First-principles data

Within WC, a bismuth dopant on a germanium site (Bi_Ge) (site 1 of 5) in ordered Ge2.5Si0.5N4 in Pm, no. 6 (on 1 of 10 sublattice sites) (remark: doubtful) is found to have a net spin moment of the cell of 0.347 μB and a largest spin moment on one atom of 0.050 μB. the (110) TiVGe4 surface in F222, no. 22 (8.5 Å thick film) was studied in r2SCAN (remark: doubtful), where its work function equals 4.1 eV.